tetragonal intermetallic Zr5Mn4Ru (space group P4/mmm)
functional: SevenNet-0 (machine-learned potential)
remark: without LO-TO splitting
highest-frequency Γ mode without LO–TO splitting: 219 cm-1

rhombohedral CaNiAl4Ge2 (calcium nickel aluminum germanide) (space group R-3m)
functional: PET-OMat-S (machine-learned potential)
elastic stiffness c44: 40.03 GPa
Poisson's ratio from the Hill-averaged bulk and shear moduli: 0.267
polycrystalline P-wave velocity: 5.541 km s⁻¹
vt (polycrystal): 3.126 km s⁻¹
Debye temperature ΘD from the average sound velocity: 386.1 K